Computed values

crystal  system  theory  result
second transition state in the aqueous cleavage of the Zr-N bond of Zr(OH)3-NH2 (a cluster model of the oxidised surface of a nitride of Zr) by HF  3 further explicit waters, etchant at 1 mol/L, a path on which the metal first binds the new group; at this point: Zr-N breaks  ωB97M-V/SMD//B3LYP-D4  Wiberg bond index (WBI) for the Zr-N bond to the departing group 0.07; net atomic charge of the zirconium centre from intrinsic atomic orbitals 1.79 e; IAO charge q(N) of the leaving atom -0.84 e
first transition state in the aqueous cleavage of the Zr-N bond of ZrF3-NHZr(OH)3 (a cluster model of the oxidised surface of a nitride of Zr) by HCl  3 further explicit waters, etchant at 1 mol/L, its parts already together, a path on which the metal first binds the new group; at this point: Zr-Cl forms  ωB97M-V/SMD//B3LYP-D4  Wiberg bond index (WBI) for the Zr-N bond to the departing group 0.45; net atomic charge of the zirconium centre from intrinsic atomic orbitals 1.88 e; IAO charge q(N) of the leaving atom -0.97 e; WBI(Zr–Cl, forming) 0.11
transition state in the aqueous cleavage of the Zr-N bond of Zr(OH)3-NH2 (a cluster model of the oxidised surface of a nitride of Zr) by OH⁻  3 further explicit waters, etchant at 1 mol/L, hydrolysis; at this point: Zr-N breaks  ωB97M-V/SMD//B3LYP-D4  Wiberg bond index (WBI) for the Zr-N bond to the departing group 0.09; net atomic charge of the zirconium centre from intrinsic atomic orbitals 1.70 e; IAO charge q(N) of the leaving atom -0.85 e
the second intermediate in the aqueous cleavage of the Zr-N bond of ZrF3-NHZr(OH)3 (a cluster model of the oxidised surface of a nitride of Zr) by H2O2 (keeping its O-O bond)  3 further explicit waters, etchant at 1 mol/L, a path on which the metal first binds the new group; at this point: with the bond whole and a new group other than water on the metal  ωB97M-V/SMD//B3LYP-D4  Wiberg bond index (WBI) for the Zr-N bond to the departing group 0.40; net atomic charge of the zirconium centre from intrinsic atomic orbitals 1.79 e; IAO charge q(N) of the leaving atom -0.97 e